First-principles data

We ran r²SCAN+rVV10 on Pd2ZrSe3 (P21/m) and found that its volume-normalized absorption cross section of a small nanosphere in water (400–700 nm) is 10 μm²/μm³ and its volume-normalized absorption cross section of a small nanosphere in water (700–1350 nm) is 12 μm²/μm³.
When La2MgPt4Sb3 (P-4m2) is calculated with r2SCAN, the Mg quadrupolar coupling constant C_Q (absolute value) is 0.258 MHz and the highest ν_NQR(Mg) is 0.077 MHz.
We ran r2SCAN on Y3Ru2Ge7 (Cmmm) and found that its interband part of Im ε(ω) at a photon energy of 3 eV is 14 and its interband part of Im ε(ω) at a photon energy of 5 eV is 9.7.
When RuIrO4 (Cmmm) is calculated with r2SCAN, the PDOS(E_F) of ruthenium 4d orbitals per eV per atom of Ru is 0.50, the PDOS(E_F) of iridium 5d orbitals per eV per atom of Ir is 0.70 and the PDOS(E_F) of oxygen 2p orbitals per eV per atom of O is 0.21.
When C15b AuBe5 is calculated with r2SCAN (remark: metallic, and in good metals electrons carry most of the heat), the ratio of bulk to shear moduli (K/G) is 1.11, the P-wave velocity V_P is 6.71 km s⁻¹, the shear wave velocity is 4.30 km s⁻¹, the mean acoustic wave velocity is 4.72 km s⁻¹, the Debye temperature is 665 K and the amorphous limit of the lattice thermal conductivity is 1.9 W/(m·K).
We ran r²SCAN+U+rVV10 on Rb2CrCl4F2 (Fmmm) and found that its m_e* along b is 7.7 m0 and its electron effective mass along a is 9.1 m0.
When Cs4Bi2O5 (Cm) is calculated with r²SCAN+rVV10, the ⟨V_Bader⟩(Cs) is 35.6 Å³, the ⟨V_Bader⟩(Bi) is 31.2 Å³ and the ⟨V_Bader⟩(O) is 18.6 Å³.
When C16H15N3O (P-1) is calculated with r²SCAN with spin–orbit coupling, the SOC-induced valence-band spin splitting is 0.00 meV, the valence-band spin-splitting strength α_v is 0.00 eV Å, the conduction-band spin splitting is 0.00 meV and the CB spin-splitting coefficient α is 0.00 eV Å.
When HgH2SCl2 (Cmc21) is calculated with r²SCAN with spin–orbit coupling, the SOC-induced valence-band spin splitting is 0.00 meV, the valence-band spin-splitting strength α_v is 0.06 eV Å and the conduction-band spin splitting is 0.00 meV.
When Rb3SrHg2F9 (P-3m1) is calculated with HSE06, the calculated VBM–CBM gap is 3.94 eV.
When 1212-type TlSr2YCu2O7 is calculated with r2SCAN, the compression modulus is 131 GPa.
We ran r²SCAN+rVV10 shifted to the HSE06 gap on AuScSnSe3 (Pnma) and found that its calculated excess of the optical onset over the energy gap is 1.06 eV, its direct absorption edge (α = 10 μm⁻¹) is 1.62 eV, its optical absorption coefficient for vertical transitions at a wavelength of 589 nm is 31 per μm and its photovoltaic efficiency limit of a 0.5 μm film from direct optical transitions is 1.8 %.